Simulation summary

| compound | space group | case | theory | remark | result |
|---|---|---|---|---|---|
| added Mo atom in a-MgSiO₃ | - | ground-state site in each structural model, averaged over models | HSE06 on r2SCAN geometries | not checked against measurements; a learned potential made the glass | (4+/3+) thermodynamic transition level above the valence band edge 1.18 eV; (3+/2+) thermodynamic transition level above the valence band edge 3.13 eV; (2+/1+) thermodynamic transition level above the valence band edge 3.14 eV; (1+/0) thermodynamic transition level above the valence band edge 4.10 eV |
| C | Fd-3m | Ge on C's site next to a vacancy of C, charge -1, spin 1/2, about C2h symmetry | PBEsol on HSE06 geometries | not a gapped ground state in this method | spin population summed over all C atoms 0.98 electrons; spin population summed over all Ge atoms 0.02 electrons |
| SiH₃N(C(CH₃)(NCH(CH₃)₂))(CH(CH₃)₂)* → iPr-amd* + SiH₃* on Ni/Si-terminated NiSi(010) (axes b < a < c) | - | iPr-amd: N,N'-diisopropylacetamidinate | rev-vdW-DF2 | not checked against measurements; a lower, chelated state may have been missed; a pose with a barely broken bond is lower | reaction energy at infinite separation of the adsorbed species -0.61 eV |
| rhombohedral aluminum fluoride | - | tungsten atom occupying an aluminum lattice site | DD-RSH-CAM | - | nearest-neighbour W–F distance, charge state -3 1.98 Å; displacement of W from the lattice site in charge state -3 0.74 Å |
| α-quartz silica | - | hydrogen at an interstitial site next to an aluminum atom occupying a silicon lattice site, N↑ − N↓ equivalent to 0 μB at q = 0 and 1 μB at q = -1 | HISS | one charge is never the lowest (negative U); such values missed their lab check | vertical electron photoionization energy of the defect in charge state -1 7.23 eV; vertical emission energy for radiative capture of a hole by the defect in charge state -1 1.75 eV |
| α-Al2O3 | R-3c | Te on O's site, net spin 1 μB at charge +5 and 0 μB at charge +4, in a metastable form at charge +4 | r2SCAN | it has rearranged away from the named sites; an unsure charge correction | mass-weighted displacement ΔQ between charge states +5 and +4 2.39 amu^½ Å; largest atom displacement on changing charge state, +5/+4 0.16 Å |
| H₂O₂-mediated oxidation of the silicon model compound SiH(SiH₃)₂–H at the Si–H bond in aqueous solution | - | 1 M etchant, +4 explicit H2O, multi-step oxidation | LC-ωPBE-D3(BJ)/SMD//B3LYP-D4 | this method missed its lab check; in ωB97M-V/SMD it lies below a neighboring minimum, so is no barrier from that side | ΔG‡(TS1) relative to separated reactants (Si–O formation + 2 H transfers, 25 °C) 95.8 kJ/mol |
| zinc-blende-type AlN alloyed with In and Lu at cation fractions of 8.33% and 8.33%, respectively | - | fully relaxed, single Al₄₀In₄Lu₄N₄₈ SQS | PBEsol | not checked against measurements | lattice parameter a 4.483 Å |
| outward N diffusion at Al-terminated θ-CuAl₂(001) | - | adsorbed nitrogen at 5.5 atoms per nm² (4 per cell), only the most loosely bound atom below the surface, moving from its most favorable site between 2.15 and 5 Å deep to the most favorable one at most 2.15 Å deep | rev-vdW-DF2 | not checked against measurements | overall ΔE‡ (no ZPE correction) 1.05 eV; zero-point energy (ZPE) contribution to the activation barrier -0.02 eV; frequency prefactor evaluated at 300 °C 8e+12 s⁻¹ |
| amorphous In-Ga-Zn oxide (In:Ga:Zn = 4:2:3) | - | H atom (neighbours Zn at 1.58 Å (which has 3 O), Ga at 1.79 Å (4 O); nearest O at 2.39 and 2.56 Å) at an O vacancy with one H 3.1 Å away (charge 0; as H on metal; the missing O was bonded to 1 In, 1 Ga and 2 Zn; the metals nearest to the vacant site are Zn at 1.9 Å, In at 2.2 Å, In at 2.4 Å, Ga at 2.7 Å and Ga at 3.4 Å) | LAK on r2SCAN geometries | not checked against measurements; a learned potential made the glass; it may ionize in a larger cell; this form is never the stable one in HSE06 | ¹H isotropic hyperfine coupling constant 19.5 MHz; ¹H hyperfine interaction along the principal axis of weakest coupling 18.1 MHz; principal ¹H hyperfine coupling constant of intermediate magnitude 18.3 MHz; largest-magnitude eigenvalue of the ¹H hyperfine matrix 22.0 MHz |
| borophosphosilicate glass with a 3:2:14 molar ratio of boron to phosphorus to silicon (model composition Si₂₈B₆P₄O₇₅) | - | reaction Si-O + H2S → Si-SH + H-O of one molecule with one Si-O bond, at the bond with the lowest TS energy found | r2SCAN+rVV10 | barely checked against measurements; the glass is a bond-switching model; probably about 0.2 eV too low, to judge by coupled cluster on molecules | E_TS − E(lowest state of the molecule beside the bond) 1.20 eV |
| bare wurtzite ZnO(10-10) | - | O atom (in CHO2; bonded to C, and to Zn of the surface; one of 2 alike) of reacted HCOOH (split into CHO2 (on Zn) and H (on O)), coverage 0.75 per nm² | r2SCAN ΔSCF on r2SCAN+rVV10 geometries | not checked against measurements; other products may be lower | E_B(O 1s) − E_B(O 1s, O bonded to C in HCOOH gas) -1.55 eV; initial-state contribution to the O 1s core-level shift relative to O bonded to C in gas-phase HCOOH 0.39 eV; core-hole screening part of the O 1s CLS relative to O bonded to C in an isolated HCOOH molecule -1.94 eV |
| magnesium and hafnium co-doped AlN, hexagonal BN-like polymorph with planarity enforced, 16.7% and 16.7% of cation sites respectively | - | ε_xx = ε_yy = -2% referred to the wurtzite phase's (0001) plane, one SQS realization, Al₃₂Mg₈Hf₈N₄₈ | HSE06 on r2SCAN+rVV10 geometries | not checked against measurements | energy relative to the wurtzite film 401.0 meV per formula unit |
| added Pt atom in a-W₂C | - | geometry-optimized from the largest cavities, site average | RPBE on r2SCAN geometries | not checked against measurements; a learned potential made the glass; an estimate, as the glass settled further at some sites | heat of solution relative to bulk Pt 0.51 eV |
| polar tetragonal (P4mm) PbTiO₃(001) slab between the (001) faces of two short-circuited platinum electrodes | - | 17 cation planes thick, ending in TiO2, fcc Pt strained to fit the film, abrupt single-domain model, with Al in place of all the outermost cations at its top interface, polarized toward the top interface, reached by spontaneous reversal from the opposite polarity | TASK on r2SCAN+rVV10 geometries | the same calculation in HSE06 missed its lab check; carriers spilled into the film in r2SCAN+rVV10, so barriers and fields reflect a pinned band edge, not the interface | electron SBH at the interface on the tail side of the polarization vector 0.90 eV; electron barrier Φ_e at the interface with positive bound polarization charge -0.04 eV; p-type Schottky barrier with polarisation pointing away from the interface 1.61 eV; p-type SBH (polarization into the interface) 2.55 eV |
| HfO₂(1̄11) (monoclinic, clean surface) | - | band of the symmetric C-H stretch of CH3 bonded to Si (the lower in wavenumber of 2 such; one mode per cell) at the reacting site after the step SiMe3Cl → SiMe3* + Cl*, lateral cell size 1.3 nm² | r2SCAN+rVV10 | such values missed their lab check in r2SCAN+rVV10; the product may have lower forms | harmonic frequency ω 2960 1/cm; Morse estimate of the anharmonic vibrational wave number 2833 1/cm; ν̃_harm with H replaced by ²H 2136 1/cm |